We ran r2SCAN+rVV10, against HSE06's band edges on a Sb dopant on a Te site in CuTe2O4Br [Pca21] and found that its donor CTL below the CB minimum is 2.20 eV, its dopant acceptor ionization energy E_A − E_V is 1.02 eV and its depth of the defect's deepest level from the nearer band edge is 1.02 eV. We ran r2SCAN+rVV10, against HSE06's band edges on an As dopant on a Se site in sodalite-type zinc selenide and found that its donor CTL below the CB minimum is 2.06 eV, its dopant acceptor ionization energy E_A − E_V is 0.88 eV and its depth of the defect's deepest level from the nearer band edge is 0.88 eV. When H at an interstitial site in HgCd4S5 [R3m] is calculated with a hydrogen-like model (on r2SCAN's band mass) (remark: a hydrogen-like estimate), the donor CTL below the CB minimum is 0.01 eV and the depth of the defect's deepest level from the nearer band edge is 0.01 eV. We ran r2SCAN, against HSE06's band edges on H at an interstitial site in Li2Ca2Sn2Te5 [P-3m1] and found that its donor CTL below the CB minimum is 1.11 eV, its acceptor ionization energy ΔE_A from the valence band edge is 0.59 eV, its depth of the defect's deepest level from the nearer band edge is 0.59 eV and its formation energy of H_i⁺ at the VBM is 1.36 eV. When a Ga dopant on a Ge site in AgAlGe2S4 [P21/c] is calculated with r2SCAN+rVV10, against HSE06's band edges, the donor CTL below the CB minimum is 1.26 eV, the acceptor ionization energy ΔE_A from the valence band edge is 1.32 eV and the depth of the defect's deepest level from the nearer band edge is 1.26 eV. We ran r2SCAN, against HSE06's band edges on Cl at an interstitial site in forsterite (magnesium orthosilicate) and found that its donor CTL below the CB minimum is 3.89 eV and its depth of the defect's deepest level from the nearer band edge is 2.80 eV. When Cr on Ge's site in Ba3Ge8Si4O27 [C2] is calculated with r2SCAN, against HSE06's band edges, the donor CTL below the CB minimum is 3.35 eV, the acceptor ionization energy ΔE_A from the valence band edge is 3.73 eV and the depth of the defect's deepest level from the nearer band edge is 2.18 eV. When H at an interstitial site in Na2AgSb [Cmcm] is calculated with r2SCAN, against HSE06's band edges, the donor CTL below the CB minimum is 0.32 eV, the acceptor ionization energy ΔE_A from the valence band edge is 0.76 eV, the depth of the defect's deepest level from the nearer band edge is 0.32 eV and the H⁺ interstitial formation energy at the top of the valence band (chemical potential from H2 gas) is 0.90 eV.